{"formula": "CuHgCoF6", "sg": "C2/c, #15", "xc": "r²SCAN+U", "magnitude of the Cu spin magnetic moment with spin-orbit coupling [μ_B]": 0.76, "magnitude of the Co spin magnetic moment with spin-orbit coupling [μ_B]": 2.63}
{"formula": "AgNiScF6", "sg": "P-31c, #163", "xc": "r²SCAN+U", "dNN(Ni–F) [Å]": 2.01, "dNN(Sc–F) [Å]": 2.03, "dNN(Ag–F) [Å]": 2.47}
{"formula": "niobium dioxide fluoride (NbO2F)", "sg": "P212121, #19", "xc": "r2SCAN meta-GGA", "m*h,a [m_0]": 3.9, "hole effective mass along [001] [m_0]": 5.9, "b-axis hole mass mh,b [m_0]": 16}
{"formula": "VCoPd6", "sg": "P4/mmm, #123", "xc": "r2SCAN meta-GGA", "product of resistivity and electron mean free path along the least favourable axis [×10⁻¹⁶ Ω m²]": 16.2}
{"formula": "C10H16Cl5Cu3N4Se2", "sg": "C2/c", "xc": "r²SCAN+rVV10", "formation enthalpy [eV atom⁻¹]": -0.21}
{"formula": "RhIrP", "sg": "F-43m", "xc": "r2SCAN meta-GGA", "remark": "metallic, and in good metals electrons carry most of the heat", "K/G": 2.71, "longitudinal acoustic velocity [km/s]": 5.66, "shear wave velocity [km/s]": 2.81, "average sound velocity [km/s]": 3.16, "Debye temperature (ΘD) [K]": 389, "minimum lattice contribution to the thermal conductivity [W/m-K]": 1.1}
{"formula": "PdAs", "sg": "P63/mmc, #194", "xc": "r2SCAN meta-GGA", "mean Bader charge on palladium atoms [e]": -0.06, "mean Bader charge on arsenic atoms [e]": 0.06}
{"formula": "RbZn2NpCl8", "sg": "R-3, #148", "xc": "r²SCAN+rVV10", "E_hull [meV/atom]": 55, "cohesive energy Ec [eV atom⁻¹]": 3.54, "calculated density [g/cm^3]": 3.77, "formation enthalpy with spin-orbit coupling [eV atom⁻¹]": -1.884}
{"formula": "AgTe3", "sg": "I4/mmm, #139", "xc": "r²SCAN+rVV10", "L* (CIELAB colour)": 89, "a* value": 0.00, "b* value": -2, "C*ab": 2}
{"formula": "LaSnTe3", "sg": "C2/m, #12", "xc": "r²SCAN+rVV10", "electron DOS effective mass [m_0]": 0.46, "electron effective density of states (Nc) at 300 K [cm⁻³]": 7.8e+18, "energy of the next conduction band above the lowest one [eV]": 1.03, "mh [m_0]": 0.35, "DOS effective mass m*_DOS (holes) [m_0]": 0.75, "effective density of states in the valence band at 300 K [cm⁻³]": 1.6e+19}
{"formula": "Ti3TaC2As2", "sg": "P3m1", "xc": "r2SCAN meta-GGA", "remark": "metallic, and in good metals electrons carry most of the heat", "electronic part of the thermal conductivity at 300 K derived from the electrical resistivity via the W–F law [W/m-K]": 15, "K/G": 1.77, "longitudinal acoustic velocity [km/s]": 6.63, "shear wave velocity [km/s]": 3.76, "average sound velocity [km/s]": 4.18, "Debye temperature (ΘD) [K]": 523, "minimum lattice contribution to the thermal conductivity [W/m-K]": 1.4}
{"formula": "Ni8Ge2P", "sg": "Immm, #71", "xc": "r2SCAN meta-GGA", "Ge-site Vzz [×10²¹ V/m²]": -4.43, "asymmetry parameter η of the Ge EFG tensor": 0.36, "abs(CQ) for Ge [MHz]": 21.0, "highest nuclear quadrupole resonance frequency of germanium [MHz]": 3.46, "P-site Vzz [×10²¹ V/m²]": 4.76, "asymmetry parameter η of the P EFG tensor": 0.01}
{"formula": "Ba5MgAg4", "sg": "P4/mmm", "xc": "r2SCAN meta-GGA", "L* (CIELAB colour)": 67, "a* value": -4, "b* value": -17, "C*ab": 17}
{"formula": "ZnGa2Al4", "sg": "R-3m, #166", "xc": "r2SCAN meta-GGA", "mean Bader charge on zinc atoms [e]": -0.44, "mean Bader charge on gallium atoms [e]": -0.49, "mean Bader charge on aluminum atoms [e]": 0.36}
{"formula": "TiPd8Sb2", "sg": "C2/m, #12", "xc": "r2SCAN meta-GGA", "mean Bader charge on titanium atoms [e]": 1.60, "mean Bader charge on palladium atoms [e]": -0.34, "mean Bader charge on antimony atoms [e]": 0.56}
{"formula": "Mn2CoSi", "sg": "I4/mmm, #139", "xc": "r2SCAN meta-GGA", "product of resistivity and electron mean free path along the least favourable axis [×10⁻¹⁶ Ω m²]": 24.2, "degree of transport spin polarisation [%]": 100}
{"formula": "Sr2La2MgRuO8", "sg": "P-1, #2", "xc": "r2SCAN meta-GGA", "formation enthalpy [eV atom⁻¹]": -2.91}
{"formula": "caesium iodide (CsI)", "sg": "Fm-3m, #225", "xc": "r²SCAN+rVV10", "electron DOS effective mass [m_0]": 0.35, "electron effective density of states (Nc) at 300 K [cm⁻³]": 5.2e+18, "energy of the next conduction band above the lowest one [eV]": 1.47, "mh [m_0]": 2.3, "DOS effective mass m*_DOS (holes) [m_0]": 7.0, "effective density of states in the valence band at 300 K [cm⁻³]": 4.6e+20}
{"formula": "Ti2PdGe2", "sg": "C2/m, #12", "xc": "r2SCAN meta-GGA", "formation enthalpy [eV atom⁻¹]": -0.60}
{"formula": "Ni2(SeO3)F2", "sg": "Pnma, #62", "xc": "r²SCAN+U", "calculated smallest direct band-gap energy Eg,dir [eV]": 3.92}
{"formula": "CaNi3AgB", "sg": "P6/mmm, #191", "xc": "r2SCAN meta-GGA", "bare conduction-electron plasma energy Ep [eV]": 3.84, "smallest principal Drude plasma energy ħω_p [eV]": 2.81, "ħω of the lowest plasmon [eV]": 8.49, "−ε1/ε2 at 633 nm": 0.07, "solar absorptivity of the opaque material [%]": 40, "visible light transmission (VLT) through a 10 nm film [%]": 25}
{"formula": "Y2In3UTe6", "sg": "C2/m, #12", "xc": "r²SCAN+rVV10", "hole effective mass perpendicular to the ab plane [m_0]": 0.15, "m*h,a [m_0]": 0.25, "b-axis hole mass mh,b [m_0]": 0.25}
{"formula": "Ti6BN3", "sg": "P21/m, #11", "xc": "r2SCAN meta-GGA", "imaginary part of the interband dielectric function at 0.5 eV": 72, "imaginary part of the interband dielectric function at 0.75 eV": 43, "imaginary part of the interband dielectric function at 1 eV": 33, "imaginary part of the interband dielectric function at 1.25 eV": 27, "imaginary part of the interband dielectric function at 1.5 eV": 23, "imaginary part of the interband dielectric function at 2 eV": 18}
{"formula": "Rb2B4O5(OH)4·H2O", "sg": "P-1, #2", "xc": "r2SCAN meta-GGA", "electron DOS effective mass [m_0]": 0.58, "electron effective density of states (Nc) at 300 K [cm⁻³]": 1.1e+19, "energy of the next conduction band above the lowest one [eV]": 1.64, "mh [m_0]": 31, "DOS effective mass m*_DOS (holes) [m_0]": 13, "effective density of states in the valence band at 300 K [cm⁻³]": 1.2e+21}
{"formula": "NH4ZnBr3", "sg": "P1, #1", "xc": "r²SCAN+rVV10", "mean atoms-in-molecules (AIM) basin volume for N [Å³]": 16.5, "mean atoms-in-molecules (AIM) basin volume for H [Å³]": 3.2, "mean atoms-in-molecules (AIM) basin volume for Zn [Å³]": 13.7, "mean atoms-in-molecules (AIM) basin volume for Br [Å³]": 40.4}
{"formula": "Ni5CoBr12", "sg": "C2/m", "xc": "r²SCAN+U+rVV10", "average electron effective mass [m_0]": 4.80}
{"formula": "CaVF5", "sg": "C2/c, #15", "xc": "HSE06 hybrid DFT", "calculated VBM–CBM gap [eV]": 3.66}
{"formula": "Ni3Mn2V(PO4)6", "sg": "R3, #146", "xc": "r²SCAN+U", "number of electrons in occupied 3d states per Ni atom": 8.1, "band center ε_3d − EF of occupied Ni states [eV]": -2.63, "number of electrons in occupied 3d states per Mn atom": 5.0, "band center ε_3d − EF of occupied Mn states [eV]": -3.11, "number of electrons in occupied 3d states per V atom": 2.8, "band center ε_3d − EF of occupied V states [eV]": -4.86}
{"formula": "Mn4GaSiC2", "sg": "P-6m2, #187", "xc": "r2SCAN meta-GGA", "remark": "metallic, and in good metals electrons carry most of the heat", "K/G": 2.07, "longitudinal acoustic velocity [km/s]": 6.67, "shear wave velocity [km/s]": 3.61, "average sound velocity [km/s]": 4.03, "Debye temperature (ΘD) [K]": 542, "minimum lattice contribution to the thermal conductivity [W/m-K]": 1.6}
{"formula": "Y5GeSe4", "sg": "Immm, #71", "xc": "r2SCAN meta-GGA", "plasma energy [eV]": 4.36, "square root of the mean-square Fermi velocity [×10⁵ m/s]": 6.96, "product of resistivity and mean free path [×10⁻¹⁶ Ω m²]": 18.7, "lowest Drude plasma frequency [eV]": 3.86, "highest plasma frequency ωp in any direction [eV]": 5.12, "resistivity × MFP along the best axis [×10⁻¹⁶ Ω m²]": 14.5}
{"formula": "TiCuSi", "sg": "Pnma, #62", "xc": "r2SCAN meta-GGA", "mean imaginary part of the interband dielectric function from 800 to 2500 nm": 29}
{"formula": "cesium hexachloroantimonate(V) (CsSbCl6)", "sg": "C2/c, #15", "xc": "r²SCAN+rVV10", "average electron effective mass [m_0]": 2.50}